Simulation summary

The neutral Vac_Fe defect in tetragonal Mg₂FePd₉ (P4/mmm) (periodic cell with 48 atoms) was studied in r²SCAN, where its mean outward relaxation of the nearest neighbours around the defect equals -0.002 Å and its largest displacement magnitude among host-lattice atoms equals 0.027 Å. TiNiCo6 (Fm-3m) was studied in PBEsol+SOC (remark: doubtful: it includes the strain energy of another functional's geometry), where its mixing energy relative to TiCo₃ and NiCo₃ in the Pm-3m structure equals 61.71 meV per atom.